Calculated properties

NiSi [P6_3/mmc] by SevenNet-l3i5 (machine-learned potential) -> heat of formation -0.41 eV/atom; vs measured: NiSi (Pnma): formation enthalpy -85.9 kJ/mol, or -0.445 eV/atom
CdMgAl4O8 [F-43m] by SevenNet-l3i5 (machine-learned potential) -> heat of formation -2.69 eV/atom
Pb2TeSe [P4/mmm] by GGA-PBE (remark: doubtful: it includes the strain energy of another functional's geometry) -> heat of formation -0.45 eV/atom
Co4N [Pm-3m], ferromagnetic configuration by r2SCAN+rVV10 (remark: doubtful: it includes the strain energy of another functional's geometry) -> heat of formation 0.05 eV/atom
NaSr2O6I [Fm-3m] by GGA-PBEsol (remark: doubtful) -> heat of formation -1.92 eV/atom
InGa2BSb4 [P3m1] by DFT-LDA -> heat of formation 0.19 eV/atom
HfTaGe2 [P4/mmm] by r²SCAN -> heat of formation -0.30 eV/atom
MgCdZn2O4 [R3m] by MACE-MPA-0+D3(BJ) (machine-learned potential) -> heat of formation -1.75 eV/atom
In2BAlN4 [I-42m] by PET-MAD-S 1.6 (machine-learned potential) -> heat of formation -0.47 eV/atom
Fe6CoNi [P4/mmm] by MACE-MPA-0 (machine-learned potential) -> heat of formation 0.00 eV/atom
GeSi4C5 [R3m] by r²SCAN -> heat of formation -0.21 eV/atom
Ba2FeSnO6 [P4/mmm] by GGA-PBEsol -> heat of formation -2.13 eV/atom